DFT results

crystal & space group & case & method & result \\
\hline
Rb$_2$Zn$_3$GeAs$_4$ & C222, orthorhombic & under biaxial strain of -2% in the (001) plane & DFT-PBEsol & distance from Zn to its farthest first-shell neighbor 2.922 angstrom; relative change in the (001) interplanar spacing 1.663 % \\
Cd$_3$ZnSSe$_3$ & Cm, monoclinic & under biaxial strain of +1% in the (001) plane & DFT-PBEsol & distance from Zn to its farthest first-shell neighbor 2.471 angstrom; relative change in the (001) interplanar spacing -1.156 % \\
Cd$_2$ZnTe$_3$ (cadmium zinc telluride) & Imm2, orthorhombic & under biaxial strain of -3% in the (010) plane & DFT-PBEsol & distance from Zn to its farthest first-shell neighbor 2.615 angstrom; relative change in the (010) interplanar spacing 2.833 % \\
orthorhombic ZnGeN2 & Pna21 & +3% uniaxial strain along [010] & DFT-PBE & distance from Zn to its farthest first-shell neighbor 2.101 angstrom; mean transverse strain ε$_{trans}$ -0.738 % \\
ZnSnO3 & C2/m & +1.6% biaxial strain in the (100) plane & DFT-PBE & distance from Zn to its farthest first-shell neighbor 2.066 angstrom; relative change in the (100) interplanar spacing -1.795 % \\
CdZn$_2$Te$_3$ (cadmium zinc telluride) & C222$_1$, orthorhombic & under biaxial strain of +2.25% in the (100) plane & DFT (r2SCAN) & distance from Zn to its farthest first-shell neighbor 2.685 angstrom; relative change in the (100) interplanar spacing -2.696 % \\
ZnSiO$_3$ & Imm2, orthorhombic & uniaxially strained by -1% along [010] & DFT-PBE & distance from Zn to its farthest first-shell neighbor 2.046 angstrom; mean transverse strain ε$_{trans}$ 0.176 % \\
NaY2Zn8In & Pmm2 & +0.8% uniaxial strain along [001] & DFT-PBE & distance from Zn to its farthest first-shell neighbor 3.248 angstrom; mean transverse strain ε$_{trans}$ -0.251 % \\